Simulation summary

transition-state theory with Eckart tunneling on PBE0-D3(BJ)//ωB97X-D3(BJ) run on the gas-phase protolysis SiF4 + CH3C(O)OH → SiF3OC(CH3)(O) + HF (remark: the same calculation in ωB97M-V missed its lab check on rates; part of the path wasn't followed, so the barrier may be higher) finished: log10 k at 100 °C (high-pressure limit, k in cm³ molecule⁻¹ s⁻¹) = -19.2, log10 k at 200 °C (high-pressure limit, k in cm³ molecule⁻¹ s⁻¹) = -18.2, log10 k at 300 °C (high-pressure limit, k in cm³ molecule⁻¹ s⁻¹) = -17.5, log10 k at 400 °C (high-pressure limit, k in cm³ molecule⁻¹ s⁻¹) = -16.9
HSE06 run on rutile germanium(IV) oxide (P42/mnm), complex formed by arsenic replacing germanium and an oxygen vacancy, charge 0, spin 1/2, about Cs symmetry, nucleus: O with 3 Ge at 1.86 to 1.96 Å, 1.96 Å from the atom with the most spin, mean of 2 alike (remark: this charge is never the stable one) finished: oxygen-17 hyperfine interaction tensor eigenvalue closest to zero = -77.9 MHz, intermediate-magnitude principal value of the ¹⁷O hyperfine tensor = -78.2 MHz, ¹⁷O A-tensor eigenvalue of largest magnitude = -104 MHz, A_iso^core(¹⁷O) = 5.57 MHz
r2SCAN run on amorphous oxide of Ga and Zn in the atomic ratio 2:1, O atom (bonded to 3 Ga; to 2 Ga and 1 Zn without the defect; 2.90 Å from the defect) at an O vacancy holding one H (charge +1; as H on metal; the missing O was bonded to 3 Ga; nearest metals Ga at 1.6 Å, Ga at 2.2 Å, Ga at 2.7 Å, Zn at 3.2 Å and Ga at 3.5 Å) (remark: such values missed their lab check; a learned potential made the glass) finished: oxygen-17 quadrupolar coupling C_Q = 5.19 MHz, EFG asymmetry parameter η = 0.32
r2SCAN-D4//ωB97X-D3(BJ) run on gas-phase ion-pair formation e⁻ + SbH2(NHtBu) → SbH(NHtBu)⁺ + H⁻ + e⁻ (remark: not checked against measurements) finished: minimum energy thermochemically required for the reaction at 0 K = 8.59 eV
r2SCAN+rVV10 run on MgF2(110), ligand transfer F* + Si(CH3)3(NMe2) → NMe2* + SiF(CH3)3, which hands NMe2 to a top Mg atom (originally bonded to 5 F), 1.58 nm² cell (remark: this method missed its lab check on barriers) finished: forward activation barrier starting from the adsorbed reactant = 1.79 eV, ΔETS (relative to the separated reactants) = 0.43 eV, reverse reaction barrier with the products still adsorbed = 0.03 eV, Ea,overall (largest rise from any state to a later one, incl. desorption) = 2.75 eV
LAK on r2SCAN geometries run on a-InGaZnO (In:Ga:Zn = 5:1:3), H atom (of a hydroxyl; nearest O at 0.978 and 1.81 Å; its O has Zn at 2.04 Å (which has 4 O), Zn at 2.04 Å (4 O), In at 2.26 Å (6 O)) at interstitial H (charge -1; as a hydroxyl; nearest metals Zn at 2.6 Å, In at 2.6 Å, Ga at 2.6 Å, Zn at 2.6 Å and Ga at 2.7 Å) (remark: such values missed their lab check, which had only other elements; a learned potential made the glass; it may ionize in a larger cell; metals trap two of the electrons, and in HSE06 such forms are almost never as stable as charge +1; includes a lasting rearrangement of the glass) finished: C_Q(²H) = 0.247 MHz, EFG asymmetry parameter η = 0.03
HSE06 on r2SCAN geometries run on interstitially incorporated W in amorphous LaAlO3, EF = (E_VBM + E_CBM)/2 (remark: not checked against measurements; a learned potential made the glass) finished: lowest-energy charge state = 4 e
ωB97M-V/SMD//B3LYP-D4 run on third transition state in the aqueous cleavage of the Si-H bond of SiH(NH2)2-H (a cluster model of hydrogen-rich nitride or polysilazane) by HF2⁻, 3 further explicit waters, etchant at 1 mol/L, associative path; at this point: Si-H breaks finished: Wiberg bond order between the central Si and the leaving H = 0.13, IAO-derived charge of the silicon center = 1.58 e, partial charge on the leaving hydrogen from intrinsic atomic orbital analysis = -0.58 e